Computed values

Task: estimate the DFT-r2SCAN result for CrFe3Al2 (Cmmm).
Answer: largest spin magnetic moment in an atom-centered sphere 2.33 μ_B

Task: estimate the DFT-r2SCAN result for ThCu4Al8 (I4/mmm).
Answer: spectral extent of optical hyperbolicity 0.00 eV and average interband dielectric loss factor ε″ over the 800–2500 nm band 70